Computed values

Compound & Symmetry & Method & Remark & Formation energy from the elements [eV/atom] \\
\hline
NbSi & Cmcm, #63 & r2SCAN+SOC & doubtful: it includes the strain energy of another functional's geometry & -0.59 \\
NOTa & C2/m, #12 & HSE & - & -2.00 \\
TaPt2 & Immm & DFT-LDA & - & -0.77 \\
CGe3Ta8 & P422, #89 & OFR2 & doubtful: it includes the strain energy of another functional's geometry & -0.21 \\
Na2N3I & P4/mbm & r²SCAN & - & -0.59 \\
Sr2CoCu & R3m & optB88-vdW & - & 0.07 \\
magnesium hexafluorostannate & Fm-3m, #225 & r2SCAN+rVV10+SOC & - & -3.18 \\
Ba2Br2HgO2 & C2/m, #12 & optB88-vdW & doubtful: it includes the strain energy of another functional's geometry & -2.26 \\